Simulation summary

When Ca₂Cd₂As₂Se in R3̄m, no. 166 is calculated with r2SCAN+rVV10, the magnetization M is 0.00 μB/atom.